[r²SCAN] a-In–Ga–Zn–O with cation ratio In:Ga:Zn = 1:3:6, O atom (neighbours Zn at 1.91 Å (which has 3 O), Zn at 1.95 Å (4 O), Zn at 1.98 Å (4 O), Zn at 2.02 Å (4 O); H at 2.30 Å; 2.3 Å from the defect) at interstitial H (charge 0; as H on metal; nearest metals Zn at 1.8 Å, Zn at 1.8 Å, Ga at 2.4 Å, Ga at 2.7 Å and Zn at 3.0 Å) (remark: a learned potential made the glass; the structure isn't a minimum in HSE06; this form is never the stable one in HSE06): ¹⁷O a_iso = -37.6 MHz, smallest-magnitude ¹⁷O A-tensor principal component = -9.4 MHz, oxygen-17 principal hyperfine parameter A of intermediate magnitude = -10.0 MHz, principal value of A(¹⁷O) with the largest magnitude = -93.3 MHz
[r²SCAN] glassy InGaZnO4, O atom (neighbours Zn at 1.92 Å (which has 4 O), In at 2.06 Å (5 O), In at 2.18 Å (6 O); 2.48 Å from the defect) at interstitial H (charge 0; as H on metal; nearest metals Zn at 1.7 Å, Zn at 1.8 Å, In at 2.4 Å, Zn at 2.5 Å and In at 3.2 Å) (remark: a learned potential made the glass; this form is never the stable one in HSE06): ¹⁷O a_iso = -19.9 MHz, smallest-magnitude ¹⁷O A-tensor principal component = -1.0 MHz, oxygen-17 principal hyperfine parameter A of intermediate magnitude = -1.6 MHz, principal value of A(¹⁷O) with the largest magnitude = -57.1 MHz